At the r2SCAN level, La2AuNi2 [Immm] shows a calculated Eg of 0.0 eV. According to HSE06, YAu2Ga2 [I4/mmm] has a calculated Eg of 0.0 eV. According to sX-LDA, Pb₄STe₃ [C2/m, monoclinic] has a calculated Eg of 0.9 eV. At the LDA level, ZrNiGe half-Heusler ((001) biaxial strain, ε = -1.5%) shows a calculated Eg of 0.7 eV.